1. Ta2N [P-3m1], (0001) surface: r2SCAN work function 4.9 eV
2. Ta3WSi2 [Fmm2], (100) surface: r2SCAN work function 4.5 eV
3. tetragonal HfPt2 [I4/mmm], (103) surface: r2SCAN work function 4.4 eV
4. orthorhombic CaAuH [Cmcm], (021) surface: r2SCAN work function 4.1 eV
5. Au, (111) surface: r2SCAN work function 5.2 eV; vs lab value: work function 5.31 eV (fcc, (111) face)
6. TiP-type ZrAs [P6_3/mmc], (10-12) surface: r2SCAN work function 3.3 eV
7. hexagonal Ta36AuSi17C18 [P-6m2], (0001) surface: r2SCAN work function 4.8 eV
8. Ba2Cu3Ag14 [R-3m], (10-11) surface: r2SCAN work function 3.2 eV
9. YNi2 [P6/mmm], (11-22) surface, no spin: LDA work function 3.9 eV
10. orthorhombic Th2Tc2CoNiSi4 [Ibam], (001) surface: r2SCAN work function 2.7 eV
11. rhombohedral YGe6Te2 [R-3m], (0001) surface: r2SCAN work function 5.7 eV
12. orthorhombic Mn4FeCo3 [Immm], (100) surface: r2SCAN work function 3.7 eV
13. triclinic Co4Si [P-1], (01-1) surface: r2SCAN work function 4.4 eV
14. HfNi12Zn3 [Im-3m], (111) surface: r2SCAN work function 4.6 eV
15. hexagonal Y2AlC [P6_3/mmc], (10-10) surface: r2SCAN work function 2.4 eV
16. rhombohedral YTh3C4 [R-3m], (01-18) surface: r2SCAN work function 3.2 eV
17. monoclinic MnFe3Ga [P2_1/m], (010) surface: r2SCAN work function 4.6 eV
18. hexagonal Y7Pd3 [P6_3mc], (10-10) surface: r2SCAN work function 3.1 eV
19. cubic CoNiBe2 [Fm-3m], (331) surface, spin polarisation off: r2SCAN work function 4.8 eV
20. Sc5Zr2Ta3Os10 [C2/m], (201) surface: r2SCAN work function 4.4 eV
21. tetragonal LaCoAl [P4/nmm], (001) surface: r2SCAN work function 2.4 eV
22. Ta4PtZn2 [Cmmm], (221) surface: r2SCAN work function 4.2 eV
23. Ba4Cu5Ag [C2/m], (100) surface: r2SCAN work function 2.5 eV
24. Ti3O2N2 [R-3m], (0001) surface: r2SCAN work function 5.5 eV
25. hexagonal BaAuGe [P6_3/mmc], (10-12) surface: r2SCAN work function 3.2 eV
26. rhombohedral ScGe4Te2 [R-3m], (0001) surface: r2SCAN work function 5.6 eV
27. tetragonal NdThCN [P4/nmm], (210) surface: r2SCAN work function 2.3 eV
28. monoclinic Co2SiP [C2/m], (201) surface, spin polarisation off: r2SCAN work function 4.4 eV
29. tetragonal RuTaO4 [I4_1md], (110) surface: r2SCAN work function 6.3 eV
30. L10 NiPt [P4/mmm], (100) surface: r2SCAN work function 4.8 eV
31. rhombohedral Ni4Pt3 [R-3m], (0001) surface: r2SCAN work function 5.2 eV
32. triclinic LaSiC6 [P-1], (001) surface: r2SCAN+D4 work function 3.5 eV